First-principles data

Formula  Space group  System  Method  Remark  Result
YZn3N3  P63/mmc  electrons  r2SCAN+SOC  -  S at carrier concentration 1e+18 cm⁻³ and T = 600 K -356 uV/K; S at carrier concentration 1e+19 cm⁻³ and T = 600 K -174 uV/K; S at carrier concentration 1e+20 cm⁻³ and T = 600 K -57 uV/K
PdSiZr  No. 62  hole transport  r2SCAN+SOC  The undoped crystal's own electrons and holes change the coefficient by 10 μV/K or more up to 10²¹ per cm³ at 300 K, up to 10²¹ at 600 K and up to 10²¹ at 900 K, and the second set's often at heavier doping and lower temperature too. Those values, of which some even have their sign reversed, hang on the overlap, and on giving electrons and holes the same relaxation time. HSE06 gives these bands no gap  S at carrier concentration 1e+18 cm⁻³ and T = 600 K -10 uV/K; S at carrier concentration 1e+19 cm⁻³ and T = 600 K -9 uV/K; S at carrier concentration 1e+20 cm⁻³ and T = 600 K 4 uV/K; S at carrier concentration 1e+21 cm⁻³ and T = 600 K 66 uV/K
BaMg2Si2  I4/mmm  electrons  HSE06+SOC  -  S at carrier concentration 1e+18 cm⁻³ and T = 600 K 8 uV/K; S at carrier concentration 1e+19 cm⁻³ and T = 600 K 8 uV/K; S at carrier concentration 1e+20 cm⁻³ and T = 600 K 5 uV/K; S at carrier concentration 1e+21 cm⁻³ and T = 600 K -37 uV/K
ErRbS2  No. 166  n-type carriers  HSE06  -  S at carrier concentration 1e+18 cm⁻³ and T = 600 K -616 uV/K; S at carrier concentration 1e+19 cm⁻³ and T = 600 K -418 uV/K; S at carrier concentration 1e+20 cm⁻³ and T = 600 K -226 uV/K; S at carrier concentration 1e+21 cm⁻³ and T = 600 K -78 uV/K
BaSi2O5  Pnma  electrons  r2SCAN+SOC  -  S at carrier concentration 1e+18 cm⁻³ and T = 600 K -494 uV/K; S at carrier concentration 1e+19 cm⁻³ and T = 600 K -298 uV/K; S at carrier concentration 1e+20 cm⁻³ and T = 600 K -125 uV/K
indium monosulfide  No. 194  n-type carriers  r2SCAN+SOC  -  S at carrier concentration 1e+18 cm⁻³ and T = 600 K -371 uV/K; S at carrier concentration 1e+19 cm⁻³ and T = 600 K -185 uV/K; S at carrier concentration 1e+20 cm⁻³ and T = 600 K -71 uV/K
BaO9Si3Ti  No. 188  n-type carriers  r2SCAN+SOC  The electrons are so heavy that they may hop rather than move in bands, which the calculation assumes  S at carrier concentration 1e+18 cm⁻³ and T = 600 K -858 uV/K; S at carrier concentration 1e+19 cm⁻³ and T = 600 K -660 uV/K; S at carrier concentration 1e+20 cm⁻³ and T = 600 K -461 uV/K; S at carrier concentration 1e+21 cm⁻³ and T = 600 K -261 uV/K
Li2SnZn  No. 225  hole transport  HSE06+SOC  -  S at carrier concentration 1e+18 cm⁻³ and T = 600 K 3 uV/K; S at carrier concentration 1e+19 cm⁻³ and T = 600 K 3 uV/K; S at carrier concentration 1e+20 cm⁻³ and T = 600 K 3 uV/K; S at carrier concentration 1e+21 cm⁻³ and T = 600 K 3 uV/K